DFT results

Formula  System  Theory  Remark  Result
Cu-site Mg at the symmetric tilt grain boundary with (112) boundary plane and [1-10] tilt axis in θ-CuAl₂  solute coverage of one atom per 0.83 nm²  r2SCAN  not checked against measurements; the fracture surfaces are metastable  solute-induced change in the work of separation per solute atom in the Rice-Wang model, lowest-energy site on either fracture surface (negative = embrittling) -0.57 eV; W_sep(segregated) − W_sep(clean), solute at the lowest-energy site on either fracture surface -0.11 J m⁻²; E(solute at its most stable site on either fracture surface) − E(solute substituted in bulk CuAl₂) -1.58 eV
grain-boundary V in fcc Cu, S11 (113)[1-10] symmetric tilt boundary  solute coverage of one atom per 0.85 nm²  RPBE  only its sign in r2SCAN was checked against measurements  solute-induced change in the work of separation per solute atom in the Rice-Wang model, lowest-energy site on either fracture surface (negative = embrittling) -0.04 eV
N in an interstitial site of the Σ3 (111)[1-10] symmetrical tilt boundary in CsCl-structured RuAl  solute coverage of one atom per 0.62 nm²  r2SCAN  not checked against measurements; the fracture surfaces are metastable  Rice-Wang change in cleavage work per impurity atom (negative when embrittling), impurity left in place on cleavage -1.51 eV; work of separation with solute minus that without, per area (solute not moved to another surface site after cleavage) -0.39 J m⁻²; free surface segregation energy of an interstitial solute relative to bulk RuAl, solute left in place on cleaving (< 0 when bound) -1.27 eV
substitutional Nb at the Al site of the Σ5 (310)[001] symmetric tilt grain boundary in CsCl-type RhAl  solute coverage of one atom per 0.84 nm²  PBEsol  not checked against measurements  solute-induced change in the work of separation per solute atom in the Rice-Wang model, lowest-energy site on either fracture surface (negative = embrittling) 0.04 eV
V at the Σ11 (113)[1-10] symmetric tilt grain boundary in fcc Rh  one solute atom per 0.84 nm²  r2SCAN  only its sign was checked against measurements  solute-induced change in the work of separation per solute atom in the Rice-Wang model, lowest-energy site on either fracture surface (negative = embrittling) -0.07 eV; W_sep(segregated) − W_sep(clean), solute at the lowest-energy site on either fracture surface -0.01 J m⁻²
C54 TiSi₂(001)/TiN(111) (Ti-terminated) coincidence interface with Co at a substitutional Si site  1 solute per 1.38 nm², 7:19 surface-cell coincidence, twist 4.2°, TiN strain -3.1% and -3.6%, axes set so that a < b < c  PBEsol  the same calculation in r2SCAN missed its lab check; an idealized interface, with no sites tried inside the TiN; may depend strongly on the coverage; the host has moments that may be an artifact; the interface was relaxed in a higher electronic state; the conductor would break within itself first  effect of solute on work of separation, per solute atom, Rice-Wang (positive = cohesion-enhancing, negative = embrittling), TiN-side fracture surface carrying the solute 1.65 eV
Cr at the coincidence interface of Ir(111) with O-terminated α-quartz SiO2(0001)  one solute atom per 0.83 nm², matched at 13:4 surface cells, rotated by 13.9°, SiO2 strained by -0.4% and -0.4%  RPBE  the same calculation in r2SCAN missed its lab check; an idealized interface, with no sites tried inside the SiO2; the partner has distorted; the fracture surfaces are metastable; the bare oxygen-rich face may have a lower form  Rice-Wang embrittlement energy per solute atom, signed negative for embrittlers and positive for cohesion enhancers, solute ending up on the Ir fracture surface 0.60 eV
Zn at the Σ3 (112)[1-10] symmetric tilt grain boundary in bcc W  one solute atom per 0.74 nm²  RPBE  only its sign in r2SCAN was checked against measurements  solute-induced change in the work of separation per solute atom in the Rice-Wang model, lowest-energy site on either fracture surface (negative = embrittling) -1.52 eV
Cu at the coincidence interface of Mo(110) with N-terminated WC-type TaN(0001)  one solute atom per 1.05 nm², matched at 15:14 surface cells, rotated by 0.4°, TaN strained by 1.4% and -0.7%  RPBE  the same calculation in r2SCAN missed its lab check; an idealized interface, with no sites tried inside the TaN; the fracture surfaces are metastable  Rice-Wang embrittlement energy per solute atom, signed negative for embrittlers and positive for cohesion enhancers, solute ending up on the Mo fracture surface -1.02 eV
hcp-Ru STGB (11-23)[1-100] with Zr solute  solute coverage of one atom per 0.83 nm²  r2SCAN  only its sign was checked against measurements; the host has moments that may be an artifact  solute-induced change in the work of separation per solute atom in the Rice-Wang model, lowest-energy site on either fracture surface (negative = embrittling) -0.24 eV; W_sep(segregated) − W_sep(clean), solute at the lowest-energy site on either fracture surface -0.05 J m⁻²
F at the coincidence interface of Al(111) with Ti-terminated TiN(111)  one solute atom per 0.90 nm², matched at 13:12 surface cells, rotated by 16.1°, TiN strained by -1.7% and -1.7%  PBEsol  the same calculation in r2SCAN missed its lab check; an idealized interface, with no sites tried inside the TiN; the conductor would break within itself first; the fracture surfaces are metastable  Rice-Wang embrittlement energy per solute atom, signed negative for embrittlers and positive for cohesion enhancers, solute ending up on the Al fracture surface -1.03 eV
Zr at the coincidence interface of Mo(110) with two sheets of graphene  one solute atom per 1.12 nm², matched at 16:22 surface cells, rotated by 6.2°, graphene strained by -0.1% and -2.6%  RPBE+D4  the same calculation in r2SCAN missed its lab check; an idealized interface, with no sites tried inside the graphene; its dispersion energy is unsure; its electronic state is unsure  change in work of separation per solute atom (Rice-Wang model, solute left on the graphene surface, negative for embrittlement) 5.09 eV
Zn at the coincidence boundary between Cu (111) and Ti (0001)  one solute atom per 0.66 nm², with Ti strained -0.6% and -0.6% to fit a 4:3 surface-cell match at 30° rotation  PBEsol  the same calculation in r2SCAN missed its lab check; an idealized interface, with no sites tried inside the Ti; the conductor would break within itself first  Rice-Wang embrittlement energy per solute atom, signed negative for embrittlers and positive for cohesion enhancers, solute ending up on the Cu fracture surface -0.24 eV
Zr-doped Al Σ5 (310)[001] symmetric tilt grain boundary (fcc)  solute coverage of one atom per 1.01 nm²  PBEsol  only its sign in r2SCAN was checked against measurements; may depend on the cell's size  solute-induced change in the work of separation per solute atom in the Rice-Wang model, lowest-energy site on either fracture surface (negative = embrittling) 0.66 eV
W at the Rh(111)/β-Si₃N₄(0001) coincidence interface  one impurity atom per 1.56 nm², near-coincidence match of 25:3 surface cells, in-plane rotation 30°, misfit accommodated by straining Si₃N₄ 2% and 2%  RPBE  the same calculation in r2SCAN missed its lab check; an idealized interface, with no sites tried inside the Si3N4; the fracture surfaces are metastable; includes a transfer of charge that parted faces wouldn't have  effect of solute on work of separation, per solute atom, Rice-Wang (positive = cohesion-enhancing, negative = embrittling), Si₃N₄-side fracture surface carrying the solute 3.23 eV
Rh at the Cu/TiN coincidence phase boundary with (111) planes facing each other and N-terminated TiN  one impurity atom per 0.66 nm², near-coincidence match of 4:3 surface cells, in-plane rotation 30°, misfit accommodated by straining TiN -2.4% and -2.4%  r2SCAN  this method missed its lab check; an idealized interface, with no sites tried inside the TiN  effect of solute on work of separation, per solute atom, Rice-Wang (positive = cohesion-enhancing, negative = embrittling), TiN-side fracture surface carrying the solute 0.76 eV; change in interfacial work of separation ΔW_sep per area, solute on the TiN side after fracture 0.18 J m⁻²
Cl in place of Al at the coincident-lattice interface between the Al-terminated (001) face of θ-CuAl₂ and the N-terminated (0001) face of WC-type TaN  one impurity atom per 1.08 nm², near-coincidence match of 3:15 surface cells, in-plane rotation 15°, misfit accommodated by straining TaN 0.1% and -3.7%  PBEsol  the same calculation in r2SCAN missed its lab check; an idealized interface, with no sites tried inside the TaN; may depend strongly on the coverage; a lower, rearranged form isn't counted; the conductor would break within itself first; the fracture surfaces are metastable  effect of solute on work of separation, per solute atom, Rice-Wang (positive = cohesion-enhancing, negative = embrittling), CuAl₂-side fracture surface carrying the solute -1.92 eV
Mg at the coincidence interface of Mo(110) with N-terminated TiN(111)  one solute atom per 0.98 nm², matched at 14:13 surface cells, rotated by 0.8°, TiN strained by 0.2% and -2.7%  PBEsol  the same calculation in r2SCAN missed its lab check; an idealized interface, with no sites tried inside the TiN; the fracture surfaces are metastable  Rice-Wang embrittlement energy per solute atom, signed negative for embrittlers and positive for cohesion enhancers, solute ending up on the Mo fracture surface -1.07 eV
Ru at the bcc Mo Σ11 (113)[1-10] symmetric tilt boundary  solute coverage of one atom per 0.99 nm²  PBEsol  only its sign in r2SCAN was checked against measurements  solute-induced change in the work of separation per solute atom in the Rice-Wang model, lowest-energy site on either fracture surface (negative = embrittling) 0.10 eV
Al_Co substitutional defect at the coincidence-site interface of B20-type CoSi(001) and N-terminated TiN(111)  one impurity atom per 1.15 nm², near-coincidence match of 6:15 surface cells, in-plane rotation 0°, misfit accommodated by straining TiN 1.5% and -2.4%  r2SCAN  this method missed its lab check; an idealized interface, with no sites tried inside the TiN; r2SCAN probably overstates its magnetism; may not be fully relaxed; the host has moments that may be an artifact; the interface was relaxed in a higher electronic state  effect of solute on work of separation, per solute atom, Rice-Wang (positive = cohesion-enhancing, negative = embrittling), TiN-side fracture surface carrying the solute -0.85 eV; change in interfacial work of separation ΔW_sep per area, solute on the TiN side after fracture -0.12 J m⁻²
Sn at the coincidence interface of Mo(110) with bcc Ta(110)  one solute atom per 0.63 nm², matched at 9:8 surface cells, rotated by 19.5°, Ta strained by 1.1% and 1.1%  r2SCAN  this method missed its lab check; an idealized interface, with no sites tried inside the Ta; an atom of the conductor has entered the other material  Rice-Wang embrittlement energy per solute atom, signed negative for embrittlers and positive for cohesion enhancers, solute ending up on the Ta fracture surface -2.50 eV; change in work of separation per unit area (solute on the Ta fracture surface) -0.63 J m⁻²
S_Co at the CSL interface between B20-type CoSi(001) and bcc Ta(110)  one solute atom per 1.15 nm², with Ta strained 2.7% and -3.2% to fit a 6:15 surface-cell match at 1° rotation  RPBE  the same calculation in r2SCAN missed its lab check; an idealized interface, with no sites tried inside the Ta; a lower, rearranged form isn't counted; the interface was relaxed in a higher electronic state; a lower, rearranged form on a fracture surface isn't counted; the host has moments that may be an artifact; the conductor would break within itself first  effect of solute on work of separation, per solute atom, Rice-Wang (positive = cohesion-enhancing, negative = embrittling), CoSi-side fracture surface carrying the solute -0.73 eV
W at the coincidence-lattice interface between Ir(111) and Si-terminated 3C-SiC(111)  one impurity atom per 0.77 nm², near-coincidence match of 4:3 surface cells, in-plane rotation 30°, misfit accommodated by straining SiC 1.9% and 1.9%  RPBE  the same calculation in r2SCAN missed its lab check; an idealized interface, with no sites tried inside the SiC; the conductor would break within itself first; includes a transfer of charge that parted faces wouldn't have  effect of solute on work of separation, per solute atom, Rice-Wang (positive = cohesion-enhancing, negative = embrittling), SiC-side fracture surface carrying the solute 3.50 eV
tetragonal MoSi₂(110) ∥ 3C-SiC(111) (Si-terminated) coincidence interface with Ti on an Si site  one impurity atom per 0.71 nm², near-coincidence match of 4:9 surface cells, in-plane rotation 0.1°, misfit accommodated by straining SiC -2% and -2.3%  PBEsol  the same calculation in r2SCAN missed its lab check; an idealized interface, with no sites tried inside the SiC; includes a transfer of charge that parted faces wouldn't have  effect of solute on work of separation, per solute atom, Rice-Wang (positive = cohesion-enhancing, negative = embrittling), SiC-side fracture surface carrying the solute 2.19 eV